First-principles data

| Crystal | System | Functional | Remark | Result |
|---|---|---|---|---|
| initially clean Ir(111) after adsorption of 11.8 N atoms per nm² | reaction 1/2 N2(g) → N(surface), 0.76 nm² slab cell | r²SCAN+rVV10 | this method missed its lab check | cumulative average reaction energy up to this coverage, starting from zero 0.46 eV; mean energy of reaction for raising the coverage from 7.9 per nm² to this value 1.18 eV |
| initially clean Cu(100) after adsorption of 11.8 N atoms per nm² | reaction N(g) → N(surface), 1.01 nm² slab cell | r²SCAN+rVV10 | this method missed its lab check; the slab may be too thin | cumulative average reaction energy up to this coverage, starting from zero -4.23 eV |
| 2D MoS2 (one monolayer thick) after uptake of 8.6 Cl atoms per nm² | reaction Cl(g) → Cl(surface), 1.40 nm² slab cell | r²SCAN+rVV10 | not checked against measurements; a rebuilt layer, which a real surface needn't reach | cumulative average reaction energy up to this coverage, starting from zero -1.29 eV |
| initially clean monoclinic ZrO2(-111) with 1.5 × 10¹⁴ O atoms per cm² replaced, each by 2 F atoms | reaction O(surface) + 2 HF(g) → 2 F(surface) + H2O(g), 1.33 nm² slab cell | r²SCAN+rVV10 | not checked against measurements | cumulative average reaction energy up to this coverage, starting from zero -2.60 eV; mean energy of reaction for raising the coverage from 0.8 per nm² to this value -2.52 eV |